First-principles data

With HSE06 hybrid DFT, we obtain for a sheet of SnO (Pnma) (3 layers) an electron affinity χ of 2.89 eV. Experiment gives SnO (P4/nmm) an electron affinity of 3.8 eV (printed film about 4 nm thick, UPS). Calculations on a neutral Ta-on-Ti antisite in TiTaAlC (P63mc) (32-atom cell, from the pure elements) with rev-vdW-DF2 (remark: doubtful: it includes the strain energy of another functional's geometry) yield a defect formation enthalpy ΔH_f of 0.40 eV. Calculations on a neutral carbon vacancy (V_C) (site 5 of 5) in Nb₂Ta₂HfC₅ (Cm) (30-atom cell, from the pure elements) with r2SCAN meta-GGA yield a defect formation enthalpy ΔH_f of 0.93 eV. With AM05, we obtain for the (111) facet of silver (9.6 Å film) (remark: doubtful: it includes the strain energy of another functional's geometry) a surface energy γ of 0.87 J/m^2. Experimentally, Ag (Fm-3m) has a mean surface energy of 1.12 J/m² (polycrystal). With MACE-MPA-0 (machine-learned potential), we obtain for Zn₃Hg₂CdSe₆ (Cm) a frequency of the lowest Γ-point optical mode (negative values denote imaginary frequencies) of 27.35 cm⁻¹. Calculations on ordered Mg₀.₇₅Cd₀.₂₅H₂ (Cmmm) with SevenNet-0 (machine-learned potential) yield a bulk modulus B_0 of 43 GPa. Calculations on cubic tungsten trioxide with DFT (PBEsol) yield a theoretical largest energy gap near the Fermi level of 0.573 eV and a theoretical occupied-unoccupied gap of 0.573 eV. Experiment gives WO3 (P21/c) a band gap of 2.6 eV (n-type). Calculations on the (010) surface of Hf2Ti7 (Amm2) (13.6 Å film) with DFT-LDA yield a work function Φ of 4.51 eV. With DFT (PBEsol), we obtain for carbon replacing nitrogen (C_N) (next to 3 Al) in V₃Al₃N₈ (R3) (12.5% C) a total spin magnetic moment of the cell of 0.978 μ_B and a largest local magnetic moment (spin contribution) of 0.191 μ_B. With DFT-LDA, we obtain for the (112̄0) facet of Al₂NP (P3m1) (3.5 Å film) an electron affinity χ of 3.22 eV. Calculations on CdZnAl4O8 (F-43m) with MACE-MPA-0 (machine-learned potential) yield an atomic volume of 10.3 Å³/atom. With DFT (PBEsol), we obtain for zinc replacing silver (Zn_Ag) (site 1 of 3) in Sn₂Ag₃Li₃ (Pmmm) (8.33% Zn) a D(E) averaged from about 0.4 eV below to about 0.4 eV above E_F of 0.308 states/eV per atom.